## bare monoclinic HfO2(001) in a rearranged form, one impact of a neutral 25 eV Ar atom, perpendicular incidence, aimed 0.1 Å off the highest Hf atom, path 1.72 Å from O (at the top) and 0.10 Å from Hf (0.9 Å below the top), substrate at 0 K, depths from the host's highest atom, positive downward, negative above
r2SCAN molecular dynamics results
remark: one trajectory, not a mean
gain in potential energy (at 1.2 fs): -0.02 eV
gain in potential energy (at 7.1 fs): -0.04 eV
gain in potential energy (at 13 fs): 0.07 eV
gain in potential energy (at 18.9 fs): 1.10 eV
gain in potential energy (at 26.2 fs): 11.39 eV
gain in potential energy (at 30.2 fs): 20.30 eV

## low quartz (SiO2), copper interstitial paired with boron at the silicon position (Cu_i–B_Si), total spin moment of 1 μB in the -1 charge state and 0 μB in the -2 charge state, with a metastable structure in the -1 charge state
HISS results
remark: it has rearranged away from the named sites; one charge is never the lowest (negative U); this method missed its lab check
transition level above valence band (-1/-2): 5.48 eV
transition level below conduction band (-1/-2): 3.49 eV